Benchmark for GeAs2 (Pbam)

### Band gap
| source | value | notes |
|---|---|---|
| rev-vdW-DF2 | 0.44 eV | calculated |
| HSE06+D3(BJ) | 1.03 eV | calculated |
| rVV10 | 0.37 eV | calculated |
| r2SCAN | 1.15 eV | calculated |
| r²SCAN+D3(BJ) | 0.75 eV | calculated |
| HSE06 | 1.30 eV | calculated |
| PBEsol+D3(BJ) | 0.55 eV | calculated |
| r²SCAN+rVV10 | 0.94 eV | calculated |
| G₀W₀@r²SCAN, by G0W0, as the ionisation rates use it | 1.36 eV | calculated |
| LDA | 0.40 eV | calculated |
| TM | 0.76 eV | calculated |
| r²SCAN+D4 | 1.01 eV | calculated |
| HSEsol | 1.15 eV | calculated |
| vdW-DF-cx | 0.47 eV | calculated |
| experiment | 1.06 eV | orthorhombic GeAs2 type |